dehydrated amorphous SiO2 with strained, exposed Si sites and 1.4 free OH/nm², C atom (bonded to H, 2 C and Hf; one of 5 alike) of intact adsorbed HfCp(NMe2)3, surface coverage 0.69 nm⁻² / PBEsol ΔSCF on r²SCAN+rVV10 geometries (remark: its lab check passed, but had no case like this; one small patch, and a learned potential made the glass; the surface is metastable, as it has a lower form; partly dissociated, with a bond stretched by over 18%) / core-level C 1s binding energy (from the vacuum level of the adsorbate-free surface, calibrated to one measured line): 291.00 eV